First-principles data

Task: estimate the transition-state theory on optB88-vdW//r2SCAN+rVV10 result for the reaction CoCp(CO)2 → Co(CO)2* + C5H5* (CoCp(CO)2 = dicarbonyl(cyclopentadienyl)cobalt) on amorphous HfO₂ film surface with an areal OH density of 6.7/nm² (1.19 nm² supercell, gas pressure 10 Pa) (remark: r2SCAN+rVV10 missed its lab check on sticking probabilities; a lower path may exist; one patch of a glass that a learned potential made; the saddle may be that of another motion; with estimated vibrations).
Answer: log10 of the rate constant from the adsorbed state in s⁻¹ at 250 °C -7.8

Q: What does transition-state theory on r2SCAN+rVV10 give for the reaction RuCpEt(CO)2 → Ru(C5H5)Et(CO)* + CO* (RuCpEt(CO)2 = dicarbonyl(cyclopentadienyl)(ethyl)ruthenium) at a full inhibitor layer of butanethiol (bound by BuSH → C4H9S* + ½ H2; 5.7 per nm²), less one molecule per cell, on clean Ru(0001) surface (1.57 nm² supercell, gas pressure 10 Pa) (remark: not checked against measurements; from a constrained structure, not a true saddle; the inhibitors move aside, over an unknown barrier; the top may be a constrained point on the way into the layer; with estimated vibrations)?
A: The log10 of the rate constant from the adsorbed state in s⁻¹ at 250 °C is -1.0.

Task: estimate the transition-state theory on HSE06-D3(BJ)//r2SCAN+rVV10 result for the reaction O-[C3H9Si]* + Cu(hfac)2 → O-Cu(hfac)* + [C3H9Si]hfac (Cu(hfac)2 = bis(hexafluoroacetylacetonato)copper) at a full inhibitor layer of (dimethylamino)trimethylsilane (bound by SiMe3(NMe2) + H* → SiC3H9* + C2H7N; 0.7 per nm²) on methylated amorphous SiO2 (a model of SiOCH), with 2.8 Si-CH3 and 1.4 OH per nm² (1.45 nm² cell, gas at 10 Pa) (remark: not checked against measurements; an unconfirmed saddle; crowded by its periodic images; one patch of a glass that a learned potential made; the slab may have a lower form; with estimated vibrations).
Answer: log10 of the rate constant from the adsorbed state in s⁻¹ at 250 °C -8.1

Q: What does transition-state theory on rev-vdW-DF2//r2SCAN+rVV10 give for the reaction Mo(cht)(CO)2* + H2 → MoH(CO)2(cht·H)* (and then MoC9H10O2 leaves to the gas) on AlN(0001), with NH2 on three in four of the top Al atoms and NH3 on the rest, carrying the product of Mo(cht)(CO)3 → Mo(cht)(CO)2* + CO (1.00 nm² supercell, gas pressure 10 Pa) (remark: not checked against measurements; the polar slab has an unscreened field)?
A: The log10 of the rate constant from the adsorbed state in s⁻¹ at 250 °C is -3.9.